{"compound": "aqueous-phase Si–Ge bond scission in the SiGe cluster model Si(GeH3)(OH)2-GeH3 by HF in the presence of acetic acid", "system": "associative reaction path, 1 M etchant as a preformed complex, 3 added explicit waters", "method": "ωB97M-V/C-PCM//B3LYP-D4", "remark": "this method missed its lab check", "free energy of the product complex with respect to the isolated reactants at 25 °C [kJ mol⁻¹]": -91.2}
{"compound": "the aqueous cleavage of the Si-O bond of Si(OH)3-OSn(OH)3 (a cluster model of a silicate of Sn) by F⁻", "system": "3 further explicit waters, etchant at 1 mol/L, associative path", "method": "ωB97M-V/C-PCM//B3LYP-D4", "remark": "this method missed its lab check; includes the metal's uptake of water; the metal may hold too few waters; forms with a further bridge, which can be much lower, were left out", "free energy of the product complex with respect to the isolated reactants at 25 °C [kJ mol⁻¹]": -62.7}
{"compound": "oxidative attack of CH3C(O)OOH on the Si–H bond of the SiGe model cluster Si(GeH3)2(OH)-H in aqueous solution", "system": "with 3 extra water molecules treated explicitly, 1 mol L⁻¹ etchant, oxidation via a multistep mechanism", "method": "r2SCAN-D4/SMD//B3LYP-D4", "remark": "this method missed its lab check", "free energy of the product complex with respect to the isolated reactants at 25 °C [kJ mol⁻¹]": -417.9}
{"compound": "aqueous cleavage of the Si-H bond of Si(SiH3)(PH2)(OH)-H (a cluster model of silicon with phosphorus) by OH⁻", "system": "3 additional explicit water molecules, 1 M etchant, associative mechanism", "method": "PBE0-D3(BJ)/SMD//B3LYP-D4", "remark": "this method missed its lab check", "free energy of the product complex with respect to the isolated reactants at 25 °C [kJ mol⁻¹]": -81.8}